{"formula": "reaction Ir(MeCp)(chd)(g) + 15/2 H2(g) → Ir(s) + C6H6(g) + 6 CH4(g)", "case": "chd: 1,3-cyclohexadiene", "xc": "rev-vdW-DF2", "remark": "this method missed its lab check, putting depositions too far uphill", "electronic reaction energy [eV]": -7.21, "reaction free energy with each gas at 1 bar (200 °C) [eV]": -5.76, "reaction free energy with each gas at 1 bar (300 °C) [eV]": -5.68, "reaction free energy with each gas at 1 bar (400 °C) [eV]": -5.56}
{"formula": "reaction Ru(C6H6)(chd)(g) + 24 H2O(g) → Ru(s) + 12 CO2(g) + 31 H2(g)", "case": "chd: 1,3-cyclohexadiene", "xc": "rev-vdW-DF2", "remark": "this method missed its lab check, putting depositions too far uphill", "electronic reaction energy [eV]": 10.04, "reaction free energy with each gas at 1 bar (200 °C) [eV]": -4.56, "reaction free energy with each gas at 1 bar (300 °C) [eV]": -6.47, "reaction free energy with each gas at 1 bar (400 °C) [eV]": -8.46}